compound, space group, case, functional, lowest optical phonon at the zone centre (negative if imaginary) [cm⁻¹]
CdHgSSe, R3m, -, PBEsol, 28.59
trigonal NbSi2C3, "P3m1, #156", -, PET-MAD-S 1.6 (machine-learned potential), 77.76
VS2, -, "nanosheet, +3% uniaxial strain in its plane, at right angles to a shortest lattice vector, other dimensions held", r2SCAN, 176.9
cubic ordered Sn0.375Si0.625, "P-43m, #215", +2.4% uniaxial strain along [111], r2SCAN, 75.91
Na3Cl2I, P-6m2, -, MACE-MPA-0+D3(BJ) (machine-learned potential), 50.84
rhombohedral Bi2Se3, -, at 6 GPa, PBE+D3, 55.21
CuAu-ordered Ga0.5Al0.5N, -, +2% biaxial strain in the (001) plane, vdW-DF, 250.5
monoclinic Ni3Zn3Ge2, "Pm, #6", -, PET-OMat-S (machine-learned potential), 86.26
monoclinic Ge2OF5, "C2/m, #12", -, SevenNet-l3i5 (machine-learned potential), -91.12
cubic AlN, "Fm-3m, #225", -2% biaxial strain in the (001) plane, PBE, 356.9
tetragonal RbInClBr, "P4mm, #99", -, MACE-MPA-0 (machine-learned potential), -46.31
trigonal InAl2Bi3, "P3m1, #156", -, PBE, 22.76